DFT results

r²SCAN+rVV10 run on C10H6N6O3 (space group P-1) finished: 44 component of the elastic stiffness tensor in Voigt notation = 7.9 GPa, 55 component of the elastic stiffness tensor in Voigt notation = 3.4 GPa, 66 component of the elastic stiffness tensor in Voigt notation = 7.4 GPa, 14 component of the elastic stiffness tensor in Voigt notation = 0.2 GPa, 15 component of the elastic stiffness tensor in Voigt notation = -0.2 GPa, 16 component of the elastic stiffness tensor in Voigt notation = 3.2 GPa
r²SCAN+U run on triclinic Co₂CrV₃(PO₄)₆ (space group P1) finished: 11 component of the elastic stiffness tensor in Voigt notation = 209 GPa, 12 component of the elastic stiffness tensor in Voigt notation = 118 GPa, 13 component of the elastic stiffness tensor in Voigt notation = 110 GPa, 22 component of the elastic stiffness tensor in Voigt notation = 221 GPa, 23 component of the elastic stiffness tensor in Voigt notation = 121 GPa, 33 component of the elastic stiffness tensor in Voigt notation = 238 GPa